InFe$_{2}$Ti$_{3}$ in #123
functional: DFT-HSE06
theoretical energy band gap: 0.00 eV

ScAg4Al in F-43m, on the lattice of ScCu4Al
functional: DFT-HSE06
theoretical energy band gap: 0.00 eV